Calculated properties

Task: estimate the PBEsol0 result for trigonal Mg2 S3 Se1 Zn2 in P3m1 (using the Cd2Zn2S3Se cell parameters).
Answer: calculated electronic band gap 3.4 eV

Task: estimate the PET-OMat-S (machine-learned potential) result for wurtzite BSb.
Answer: modulus of rigidity (Hill average) 82.82 GPa, polycrystalline Young's modulus (Hill) 194.4 GPa, elastic modulus C11 217.9 GPa, elastic modulus C12 45.41 GPa, elastic modulus C13 32.03 GPa and elastic modulus C33 239.2 GPa

Task: estimate the PBE result for trigonal Al1 In2 P3 in P3m1 (-1% (11-20) biaxial strain).
Answer: mean atomic volume 24 Å3/atom

Q: What does PET-OMAD-S (machine-learned potential) give for trigonal As1 Cd1 Ge1 N1 in P3m1 (2 GPa)?
A: The mean atomic volume is 19 Å3/atom.